DFT results

rhombohedral CoCu2Al2 in R3m | PET-OMat-S (machine-learned potential) | polycrystalline shear modulus in the Voigt-Reuss-Hill approximation: 48.66 GPa | isotropic Young's modulus in the Voigt–Reuss–Hill (VRH) scheme: 128.7 GPa | c11: 173.9 GPa | c12: 97.75 GPa | c13: 77.30 GPa | c33: 234.6 GPa
CdSnSb2 in P3m1, +2% uniaxial strain along [0001] | r²SCAN | volume: 36 Å³ per atom
tetragonal ThCo2Ge2 in P4/nmm | GGA-PBEsol | volume: 16 Å³ per atom
tetragonal ThOs2Si2 in I4/mmm, +3% uniaxial strain along [001] | GGA-PBEsol (remark: without LO-TO splitting) | highest-frequency Γ mode without LO–TO splitting: 390 1/cm
cubic ZrPtSi in F-43m, -1.5% biaxial strain in the (001) plane, other dimensions held | GGA-PBE (remark: without LO-TO splitting) | highest-frequency Γ mode without LO–TO splitting: 276 1/cm
GdYBr6, 2D form | GGA-PBE | unit cell dimension a: 7.306 Å | mean nearest-neighbour distance: 2.819 Å | distance between the outermost atomic planes: 3.244 Å | min. Br–1NN distance: 2.815 Å | largest Br–ligand distance in the first coordination shell: 2.847 Å
rhombohedral tungsten disulfide, at 4.5 GPa | HSE06@PBE | calculated energy band gap: 1.1 eV [measured: WS2 (3R, R3m) at ambient pressure: optical gap = 2.07 eV]
MnFeCo3Pd3 in P4mm, +1.6% biaxial strain in the (001) plane | GGA-PBE | N(E) within ~0.2 eV of E_F: 0.924 states/eV per atom | near-E_F spin polarization: -65.49 % | maximum spin magnetic moment on a single atom: 3.713 μB | strain-induced change in total energy: 2.078 meV atom⁻¹ | ⟨σ_∥⟩ (tension positive): 1.649 GPa